Calculated properties

When Zn4MoNb [F-43m] is calculated with r²SCAN, the average volume of niobium atoms by Bader partitioning is 15.5 Å^3, the average volume of molybdenum atoms by Bader partitioning is 17.9 Å^3 and the average volume of zinc atoms by Bader partitioning is 12.9 Å^3.
We ran r²SCAN on PtCoMg4La2 [Amm2] (remark: metallic, and in good metals electrons carry most of the heat) and found that its bulk-to-shear modulus ratio is 1.95, its longitudinal sound velocity is 4.02 km/s, its transverse sound velocity is 2.22 km/s, its Debye velocity is 2.47 km/s, its θD is 257 K and its theoretical minimum κL is 0.58 W m-1 K-1.
When Ti2Ge3Si [C2221] is calculated with r²SCAN, the real relative permittivity (n² − k²) at 633 nm is 6.3 and the imaginary dielectric function ε2(633 nm) is 22.
We ran r²SCAN on Sc3Ag4 [I4/mmm] and found that its V/N is 19.5 Å³/atom.
When Ga2Hg3I2 [P2/m] is calculated with r²SCAN+rVV10, the worst-axis ρ0λ is 152 ×10⁻¹⁶ Ω m².
When UOI [C2/m] is calculated with r²SCAN+rVV10, the b-axis electron effective mass is 2.4 mₑ and the me* (3° from c*) is 39 mₑ.
We ran r²SCAN+U on Na2CeCo3F12 [R-3m] and found that its average Na Bader charge is 0.93 e, its average Ce Bader charge is 2.65 e, its average Co Bader charge is 1.53 e and its average F Bader charge is -0.76 e.
When Al3Ga5Ba2 [P-4m2] is calculated with r²SCAN, the interband ε2 averaged over 800–2500 nm is 27.
When K3Cs5Cl8 [R-3m] is calculated with r²SCAN+rVV10, the energy separation ΔE to the next valence band is 0.00 eV.
We ran r²SCAN on TaNi4Ga [C2/m] and found that its V/N is 12.1 Å³/atom.
We ran r²SCAN+U on NaCoZr2F11 [C2/m] and found that its average volume of sodium atoms by Bader partitioning is 8.3 Å^3, its average volume of cobalt atoms by Bader partitioning is 9.4 Å^3, its average volume of zirconium atoms by Bader partitioning is 9.5 Å^3 and its average volume of fluorine atoms by Bader partitioning is 15.8 Å^3.
We ran r²SCAN on TiVSb [I4/mmm] and found that its V/N is 17.9 Å³/atom.